Computed values

1. NbF5 (niobium(V) fluoride) (P4/n), at 4.5 GPa: vdW-DF electron band mass 2.84 m_0
2. Ag3TeS3F (R3m): TASK (remark: doubtful) electron band mass 0.52 m_0
3. GeBr4 (tetrabromogermane) (I-42m), at 1.5 GPa: HSE06+D3 (remark: doubtful) electron band mass 1.15 m_0
4. Li2TlICl2 (I-42m): r2SCAN meta-GGA electron band mass 0.54 m_0
5. KNaTlPO4 (I-4): r2SCAN meta-GGA electron band mass 0.82 m_0
6. Cs2PbCl5Br (I4mm): HSE06 hybrid DFT electron band mass 0.57 m_0
7. Be2SSe (I-42d), under biaxial strain of -3% in the (100) plane: TASK (remark: doubtful) electron band mass 0.34 m_0
8. Ga5Al3Te3Se5 (P3m1), at 0.5 GPa: GLLB-SC (remark: doubtful) electron band mass 0.21 m_0
9. Al5CuSe6S2 (R3m): BLYP electron band mass 0.17 m_0
10. C26H26S2 (P-1), at 4 GPa: HSE06+D3(BJ) (remark: doubtful: the cell isn't fully relaxed) electron band mass 1.97 m_0
11. N (elemental nitrogen) (P-1), -1.5% uniaxial deformation along [010]: GAM electron band mass 1.36 m_0
12. chalcopyrite zinc germanium diphosphide, under biaxial strain of -0.5% in the (110) plane: GAM (remark: doubtful) electron band mass 0.26 m_0